First-principles data

KMoCl6 (R-3) by r2SCAN → average volume per atom 29.0 Å3/atom
MgZnSSe (P4̄m2), under biaxial strain of +3% in the (001) plane by r2SCAN (remark: without LO-TO splitting) → maximum zone-center phonon frequency (no LO-TO splitting) 363 cm⁻¹
HfZrPd2Cu2Al2 (P-4m2) by PBEsol → lowest optical phonon frequency at Γ (imaginary shown as negative) 37.70 cm⁻¹, phonon-limited basal-plane resistivity at 300 K 40.20 μΩ cm, c-axis resistivity due to electron-phonon scattering at 300 K 40.91 μΩ cm, total EPC strength λ 0.515, electronic mean free path at T = 300 K 4.574 nm
ZrRh₂Cu (Fm3̄m) by SevenNet-l3i5 (machine-learned potential) → compression modulus 172 GPa
HgZnTe₂ (I4̄2d) by LDA → theoretical minimum direct energy gap 0.159 eV
CsPbBiCl₆ (P312) by r2SCAN → CBM effective mass 0.86 m0
HfZrTi₂Ni₄Ge₄ (Pm) by PET-OMat-S (machine-learned potential) → average volume per atom 16.0 Å3/atom
TiRuCoP₂ (I4̄m2) by HSE06 (remark: doubtful: it includes the strain energy of another functional's geometry) → formation energy per atom -0.70 eV per atom
YAgZn (P-6m2) by optB86b-vdW → average volume per atom 20.7 Å3/atom
GaBNP (P3m1) by PBEsol → lowest optical phonon frequency at Γ (imaginary shown as negative) -76.01 cm⁻¹
kesterite Cu₂ZnSnS₄, under biaxial strain of +3.6% in the (001) plane by r2SCAN → length of lattice vector a 5.609 Å, unit-cell parameter c 10.33 Å, density 4.490 g/cm3, nearest-neighbor distance averaged over all atoms 2.346 Å, shortest Sn–neighbor distance in the first coordination shell 2.454 Å, longest Sn bond length in the first coordination shell 2.454 Å; vs experiment: unstrained Cu2ZnSnS4 (I-4): a = 5.419, c = 10.854 Å (powder, stoichiometric, cooled at 1 K/h), density 4.404 g/cm³ (single crystal)
AgTeF6 (Fm-3m), +2.4% biaxial strain in the (111) plane, other dimensions held by HISS → theoretical bandgap 0.00 eV